First-principles data

According to DD-r2SCAN, substitutional vanadium on the Si site complexed with a C-on-Si antisite in 4H-SiC (lowest-energy structure taken separately for each charge) (remark: not checked against measurements) has a lowest principal value of the elastic dipole tensor for q = +1, EF = E_VBM (positive = expansive) of -14.0 eV, an intermediate principal value of the force dipole tensor (elastic dipole, positive for dilation of the crystal) in the +1 charge state, EF at the valence band top of -10.6 eV and a most positive principal value of the elastic dipole tensor for charge state +1, Fermi level pinned at the VBM (positive for an expansive defect) of -10.0 eV.

According to HSE06, substitutional Pt on the Al site (Pt_Al) in α-Al2O3 (space group R-3c) (lowest-energy structure taken separately for each charge) (remark: the supercell may bias an open shell's anisotropy; not checked against measurements) has a minimum principal component of the elastic dipole tensor for q = 0 (positive = expansive) of 11.2 eV, a P2 (q = 0), elastic dipole tensor eigenvalue with P1 ≤ P2 ≤ P3 (positive for expansion) of 12.4 eV and a largest eigenvalue of the defect force-dipole tensor at charge 0 (positive when the defect expands the lattice) of 19.9 eV.

According to DD-r2SCAN, Nb on Zr's site next to a vacancy of Zr in monoclinic ZrO2 (space group P21/c) (in its lowest form at each charge) (remark: not checked against measurements) has a lowest principal value of the elastic dipole tensor for q = -3, EF = E_VBM (positive = expansive) of -2.4 eV, an intermediate principal value of the force dipole tensor (elastic dipole, positive for dilation of the crystal) in the -3 charge state, EF at the valence band top of 0.3 eV and a most positive principal value of the elastic dipole tensor for charge state -3, Fermi level pinned at the VBM (positive for an expansive defect) of 13.6 eV.

At the HSE06 level, Mg on Al's site next to Si on Al's site in rhombohedral LaAlO3 (space group R-3c) (in its lowest form at each charge) (remark: rough, as the host's stress is far from linear; the supercell may bias an open shell's anisotropy; not checked against measurements) shows a lowest principal value of the elastic dipole tensor for q = +1, EF = E_VBM (positive = expansive) of -2.7 eV, an intermediate principal value of the force dipole tensor (elastic dipole, positive for dilation of the crystal) in the +1 charge state, EF at the valence band top of 6.2 eV and a most positive principal value of the elastic dipole tensor for charge state +1, Fermi level pinned at the VBM (positive for an expansive defect) of 7.8 eV.

At the DD-r2SCAN level, the Sc–N complex (Sc_Hf–N_O) in baddeleyite-type HfO2 (lowest-energy structure taken separately for each charge) (remark: the supercell may bias an open shell's anisotropy; not checked against measurements) shows a lowest principal value of the elastic dipole tensor for q = +1, EF = E_VBM (positive = expansive) of -0.5 eV, an intermediate principal value of the force dipole tensor (elastic dipole, positive for dilation of the crystal) in the +1 charge state, EF at the valence band top of 1.1 eV and a most positive principal value of the elastic dipole tensor for charge state +1, Fermi level pinned at the VBM (positive for an expansive defect) of 7.6 eV.

At the PBEsol level, Ga on Ni's site next to a vacancy of Ni in Ni (space group Fm-3m) (in the lowest form on its migration path) (remark: the same calculation in RPBE missed its lab check) shows an algebraically smallest eigenvalue of Pij, the elastic dipole tensor (positive if the crystal expands) of -2.9 eV, an intermediate eigenvalue of the elastic dipole tensor (positive for lattice expansion) of -2.1 eV and a maximum eigenvalue of the elastic dipole tensor Pij (positive = expansive) of -1.5 eV.

At the HSE06 level, Ge on Si's site next to O on N's site in beta-Si3N4 (space group P63/m) (in its lowest form at each charge) (remark: not checked against measurements) shows a lowest principal value of the elastic dipole tensor for q = +1, EF = E_VBM (positive = expansive) of 3.7 eV, an intermediate principal value of the force dipole tensor (elastic dipole, positive for dilation of the crystal) in the +1 charge state, EF at the valence band top of 5.2 eV and a most positive principal value of the elastic dipole tensor for charge state +1, Fermi level pinned at the VBM (positive for an expansive defect) of 5.2 eV.

At the DD-r2SCAN level, the S–Mg complex (S_O–Mg_Si) in quartz (SiO2) (space group P3221) (lowest-energy structure taken separately for each charge) (remark: not checked against measurements) shows a minimum principal component of the elastic dipole tensor for q = 0 (positive = expansive) of -7.6 eV, a P2 (q = 0), elastic dipole tensor eigenvalue with P1 ≤ P2 ≤ P3 (positive for expansion) of 2.3 eV and a largest eigenvalue of the defect force-dipole tensor at charge 0 (positive when the defect expands the lattice) of 13.6 eV.